[r²SCAN + SOC] Sr5SnSe6 (C2/m), holes: thermoelectric power at 900 K and a carrier density of 1e+18 cm⁻³ = 750 μV/K, thermoelectric power at 900 K and a carrier density of 1e+19 cm⁻³ = 552 μV/K, thermoelectric power at 900 K and a carrier density of 1e+20 cm⁻³ = 353 μV/K, thermoelectric power at 900 K and a carrier density of 1e+21 cm⁻³ = 145 μV/K
[HSE06 + SOC] RhSi (P21/c), CB electrons: thermoelectric power at 900 K and a carrier density of 1e+18 cm⁻³ = -11 μV/K, thermoelectric power at 900 K and a carrier density of 1e+19 cm⁻³ = -12 μV/K, thermoelectric power at 900 K and a carrier density of 1e+20 cm⁻³ = -25 μV/K, thermoelectric power at 900 K and a carrier density of 1e+21 cm⁻³ = -87 μV/K
[r²SCAN + SOC] SrO3 (Aea2), p-type carriers: thermoelectric power at 900 K and a carrier density of 1e+18 cm⁻³ = 741 μV/K, thermoelectric power at 900 K and a carrier density of 1e+19 cm⁻³ = 543 μV/K, thermoelectric power at 900 K and a carrier density of 1e+20 cm⁻³ = 346 μV/K, thermoelectric power at 900 K and a carrier density of 1e+21 cm⁻³ = 163 μV/K
[r²SCAN + SOC] TaTiLaO6 (C2), p-type carriers: thermoelectric power at 900 K and a carrier density of 1e+18 cm⁻³ = 851 μV/K, thermoelectric power at 900 K and a carrier density of 1e+19 cm⁻³ = 653 μV/K, thermoelectric power at 900 K and a carrier density of 1e+20 cm⁻³ = 455 μV/K, thermoelectric power at 900 K and a carrier density of 1e+21 cm⁻³ = 260 μV/K